First-principles data

LiYS2 (space group No. 164) by HSE06 => lattice parameter a 3.840 Å, lattice constant c 6.450 Å, mass per unit volume 3.226 g/cm³, nearest-neighbor distance averaged over all atoms 2.735 Å
BaZnAuGa2 (space group No. 44), in the unit cell of BaMgAuGa2 by r2SCAN => e-ph coupling constant 1.004, electron MFP at 300 K 3.696 nm
AuAgCu2 (space group No. 139) by EAM (force field) => G_H 28.97 GPa, polycrystalline Young's modulus (Hill) 80.74 GPa, elastic stiffness c11 172.7 GPa, elastic stiffness c12 104.7 GPa, elastic stiffness c13 122.7 GPa, elastic stiffness c33 122.6 GPa
TiV2MoSe6 (space group No. 146) by revTPSS (remark: doubtful) => DOS near E_F (about ±0.2 eV) 0.570 states/eV per atom, spin polarisation of the electronic states near the Fermi level 59.88 %, maximum site-projected spin moment 1.922 Bohr magnetons
YTiHfIr2 (space group No. 119), in the unit cell of YTiNbIr2 by r2SCAN => nearest-neighbor distance averaged over all atoms 2.685 Å, mean bond length between the Hf site and its 4 nearest neighbours 2.577 Å
SrSc2TiO6 (space group P-3m1) by LDA (remark: doubtful) => harmonic average of the effective mass of holes over crystal directions 0.968 m_e
Sn3S5Te (space group P31m) by r2SCAN+D3(BJ) => wavenumber of the lowest-lying optical phonon at the Brillouin zone centre (negative if imaginary) 66.98 1/cm
ordered MgPbS0.5Se1.5 (space group No. 156) by r2SCAN => theoretical E_g (direct) 1.862 eV